At the DFT (r2SCAN) level, Bi2GeO5 (C2/c) shows an average Bader volume per Bi atom of 18.8 Å^3, an average Bader volume per Ge atom of 8.2 Å^3 and an average Bader volume per O atom of 16.1 Å^3. At the DFT (r2SCAN) level, Sc5MgRh4 (P4/mmm) shows an average Bader volume per Sc atom of 11.3 Å^3, an average Bader volume per Mg atom of 21.7 Å^3 and an average Bader volume per Rh atom of 25.1 Å^3.